The reaction Hf* + 2 BCl3(g) → [2 B in Hf's place, with 2 Cl adsorbed]* + HfCl4(g) at a top Hf atom (originally bonded to 5 O) on bare amorphous HfO2 (1.19 nm² cell) was studied in rev-vdW-DF2//r2SCAN+rVV10 (remark: not checked against measurements; one patch of a glass that a learned potential made), where its ΔE of the conversion reaction equals -4.00 eV.